First-principles data

Calculations on a neutral nitrogen vacancy (next to 3 Hf and 3 Ti) in HfN3TiZr in P3m1 (24 atoms per supercell, pure elements as reference) with PBEsol yield a formation enthalpy of 3.33 eV.
With PET-OMAD-S+D3(BJ) (machine-learned potential), we obtain for a zinc atom occupying an antimony lattice site in BiSbSeTe2 in R3m (1 in every 7 substituted) a ΔE_sub of 0.05 eV.
With r²SCAN, we obtain for ordered Ta0.5Nb0.5C in Pm a crystal density of 10.22 g/cm3, an average nearest-neighbor distance of 2.151 angstrom, a lattice parameter a of 5.188 angstrom, a cell length b of 3.010 angstrom, a lattice constant c of 9.299 angstrom and a ∠(a, c) of the conventional cell of 90.19 deg.
With r2SCAN+D3(BJ), we obtain for a sheet of alpha-SnO in P4/nmm (1 layer) an electron affinity (EA) of 2.32 eV. As measured, SnO (P4/nmm) has an electron affinity of 3.8 eV (printed film about 4 nm thick, UPS).
Calculations on the (10-11) surface plane of In2Sb3 in P-3m1 (thickness t = 10.7 Å) with PBE yield an electronic density of states near the Fermi level (within about 0.2 eV) of 0.308 states/eV per atom.
With PBEsol, we obtain for the (100) surface plane of InN4Sc2Y in I-4m2 (thickness t = 6.9 Å) a γ_surf of 1.08 J/m^2.
Calculations on the (010) surface plane of C3NbTa2 in Immm (thickness t = 4.5 Å) with LDA yield a computed band gap of 0.00 eV.
Calculations on a (100)-oriented film of CoGeRuSi (ca. 14 Å thick, in the ordered crystal's own setting) with PBEsol yield a net magnetic moment μ of 0.08 μB per atom.
Calculations on the (100) surface plane of ReSi4V in C2/m (thickness t = 15.4 Å) with LDA yield an electronic density of states near the Fermi level (within about 0.2 eV) of 0.462 states/eV per atom.
Calculations on a chlorine atom occupying an oxygen lattice site (next to 1 Ge and 2 Si) in ordered Ge0.5Si0.5O2 in Cmmm (1 in every 16 substituted) with PBE+D3(BJ) (remark: doubtful) yield a total magnetization of the cell of 0.445 μB and a largest local magnetic moment (spin contribution) of 0.151 μB.
With PBEsol, we obtain for the (10-10) surface plane of CNTi2 in R-3m (thickness t = 4.4 Å) (remark: doubtful: it includes the strain energy of another functional's geometry) a γ_surf of 4.07 J/m^2.
Calculations on Fe5Mn in C2/m with SevenNet-0 (machine-learned potential) yield an incompressibility of 77 GPa.
Calculations on a sheet of InFe3O4Cl4 with LDA (remark: not the ground state) yield a net magnetic moment μ of 1.09 μB per atom.
Calculations on the (110) surface plane of CsCl-type CsI (thickness t = 12.7 Å) with PBE+D3(BJ) yield an electron affinity (EA) of 1.42 eV. Experimentally, CsI (Pm-3m) has an electron affinity of 0.1 eV.
With r²SCAN, we obtain for a (11-20)-oriented film of Cd2Sb2Sr (approximately 9 Å thick, with P on the outermost Sb sites) an electron affinity (EA) of 2.85 eV.
Calculations on BaO3Pb in Imma with r²SCAN yield a formation enthalpy of -1.92 eV atom⁻¹.
With HSE06@PBE, we obtain for the (010) surface plane of Be3S4Se2Zn3 in Cm (thickness t = 11.2 Å) a computed band gap of 3.86 eV.
Calculations on the (001) surface plane of rocksalt PbTe (thickness t = 19.3 Å) with LDA (remark: doubtful: it includes the strain energy of another functional's geometry) yield a γ_surf of 0.29 J/m^2.
With PBE, we obtain for PdSb2 in Pa-3 (remark: doubtful: it includes the strain energy of another functional's geometry) a formation enthalpy of -0.32 eV atom⁻¹.
With PBEsol, we obtain for CHf3N5Zr3 in P31m a crystal density of 10.52 g/cm3, an average nearest-neighbor distance of 2.262 angstrom, a lattice parameter a of 5.467 angstrom, a lattice constant c of 5.436 angstrom, a N–neighbour distance averaged over the 6 closest atoms of 2.275 angstrom and a C–neighbour distance averaged over the 6 closest atoms of 2.267 angstrom.
Calculations on a neutral tin vacancy in C3Si2Sn in P3m1 (24-atom supercell) with PBE yield an average nearest-neighbor outward relaxation at the defect site of 0.038 angstrom and a maximum atomic displacement in the host lattice of 0.175 angstrom.
Calculations on a nanosheet of Se4SnTi with PBEsol (remark: doubtful: it includes the strain energy of another functional's geometry) yield a formation enthalpy of -0.65 eV atom⁻¹.
With MACE-MPA-0+D3(BJ) (machine-learned potential), we obtain for a nanosheet of ordered Hf0.5Zr0.5S2 in C2/m (4L) an energy of cleavage of 0.41 J/m^2.
Calculations on neutral interstitial nickel in Ga16Ni7Ti6 in Fm-3m (29-atom supercell) with PBEsol yield an electronic density of states near the Fermi level (within about 0.4 eV) of 0.458 states/eV per atom.